Simulation summary

* W3B2 (P4/mbm), (101) surface, 9.7 Å film: r2SCAN theoretical band gap Eg 0.00 eV
* MnFeGa2 (P4/mmm): PBEsol electronic density of states near the Fermi level (within about 0.4 eV) 0.727 states/eV per atom, DOS spin polarization near EF -53.07 %, maximum local spin moment 2.476 μ_B
* CdZnS2 (Pmc2_1), (110) surface plane, 10.2 Å film: LDA theoretical smallest direct gap 1.849 eV
* In3Ga3P2As4 (C222): r2SCAN hole effective mass mh* harmonically averaged over directions 0.111 m_0
* Yb5Si3 (P6_3/mcm), (10-11) surface plane, 11.9 Å film: HISS (remark: doubtful: it includes the strain energy of another functional's geometry) surface energy 0.57 J m-2
* CaAg2 (Imma), neutral vacant Ag site, 24-atom cell: r2SCAN+D4 electronic density of states near the Fermi level (within about 0.4 eV) 0.406 states/eV per atom
* Pd4In3Al (P4/mmm), (110) surface plane, 6.6 Å film: HSE12 (remark: doubtful: it includes the strain energy of another functional's geometry) surface energy 1.07 J m-2
* TiRuRhAl (F-43m), (110) surface plane, 10.6 Å film: PBEsol surface energy 2.70 J m-2
* NiTeS2 (R-3m): LDA electronic density of states near the Fermi level (within about 0.2 eV) 0.716 states/eV per atom, mean Fermi speed 5.141 10⁵ m/s
* TiNbMo (P3m1): PET-OMAD-S (machine-learned potential) (remark: without LO-TO splitting) highest-frequency Γ mode without LO–TO splitting 210 1/cm
* Al2PSb (Cm), Sn substituting for Al (site 6 of 6), 1 in 18: r2SCAN unit-cell edge length a 13.70 Å, b-axis length 4.121 Å, length of lattice vector c 11.68 Å, average nearest-neighbor distance at the 4-coordinate dopant site 2.666 Å, per-atom volume change ΔV/V0 0.917 %
* MnB2 (P6/mmm), B-site Br, 1 in 16: HSEsol net spin magnetic moment per cell 0.054 μ_B, maximum local spin moment 3.751 μ_B
* Sr3Zn6Ga3PbGe2 (Fmm2): r2SCAN theoretical band gap Eg 0.00 eV
* LaAg2Zn (R-3m), (10-10) surface plane, 7.9 Å film: HSE06 (remark: doubtful: it includes the strain energy of another functional's geometry) surface energy 0.80 J m-2
* corundum-type In2S3, (10-10) surface plane, 5.7 Å film: PBEsol+D3(BJ) (remark: doubtful: it includes the strain energy of another functional's geometry) surface energy 0.76 J m-2
* PtTa2Se6, Ta-site Sn in a sheet, 1 in 6: r2SCAN electronic density of states near the Fermi level (within about 0.4 eV) 0.220 states/eV per atom
* Hf3Zr2Se6Te4 (P3m1), neutral vacant Se site (site 1 of 6), 45-atom cell: r2SCAN+D3(BJ)+SOC electronic density of states near the Fermi level (within about 0.4 eV) 0.322 states/eV per atom
* TiVO3 (R3c), neutral vacant O site, 40-atom cell: HSE06 theoretical width of the largest electronic gap close to EF 1.065 eV, theoretical ε(lowest unoccupied) − ε(highest occupied) 1.065 eV, net spin magnetic moment per cell 0.000 μ_B, maximum local spin moment 2.438 μ_B
* FePtTe4 (P2/m): HSE06 theoretical band gap Eg 0.00 eV
* Pd8In (I4/mmm), (110) surface plane, 11.8 Å film: HSE06 theoretical band gap Eg 0.00 eV
* Ba2MgZn3Si4 (P-4m2), K substituting for Ba, 1 in 8: r2SCAN substitutional energy 1.83 eV
* Ca3Au4Ge2 (C2/m), neutral vacant Ge site, 36-atom cell: r2SCAN mean radial displacement of the defect's first coordination shell (positive outward) 0.096 Å, maximum change in position of a host atom 0.246 Å
* Pd6Ag5Bi (Cmmm), (010) surface plane, 12.5 Å film: r2SCAN+rVV10 theoretical band gap Eg 0.00 eV
* CrIr2 (P-62m), (10-10) surface plane, 6.2 Å film: PBEsol surface energy 2.99 J m-2
* MgHgZnTe3 (Cm), (010) surface, 4.5 Å film: PBEsol+D3 theoretical smallest direct gap 2.198 eV
* Ca3MgGe8O20 (Pm): SevenNet-0 (machine-learned potential) enthalpy of mixing ΔH_mix from the Pbam end members CaGe2O5 and MgGe2O5 3.685 meV atom⁻¹
* Nb2CN (Imm2), N-site S, 25% S: r2SCAN electronic density of states near the Fermi level (within about 0.4 eV) 0.447 states/eV per atom
* Sc5P4O (I4), Sc-site vanadium (13-fold site), 1 in 15: r2SCAN unit-cell edge length a 8.106 Å, length of lattice vector c 5.281 Å, average distance from the dopant site to its nearest neighbor 2.092 Å, per-atom volume change ΔV/V0 -1.192 %
* BaTiO3 (C222_1), Ba-site Bi (site 1 of 2), 1 in 6: vdW-DF-C09 (remark: doubtful: it includes the strain energy of another functional's geometry) substitutional energy 6.01 eV
* hexagonal Be3N2: r2SCAN+D3(BJ)-ATM formation energy -1.21 eV per atom [lab value: formation enthalpy -571.1 kJ/mol (hexagonal, 298.15 K)]
* AuAgCuIn3 (C2/m), (110) surface plane, 14.1 Å film: r2SCAN+SOC electronic density of states near the Fermi level (within about 0.2 eV) 0.338 states/eV per atom
* Ca2CdBi2 (Cmc2_1), (100) surface plane, 7.1 Å film: PBEsol mean nearest-neighbour (NN) spacing 3.009 Å, z_max − z_min of the slab's atomic positions 5.515 Å, shortest interatomic distance 2.860 Å